First-principles data

formula & space group & theory & calculated direct gap E$_{g}$,dir [eV] \\
\hline
AgCuHgSnTe4 & I-4 & hybrid DFT (HSE06) & 0.258 \\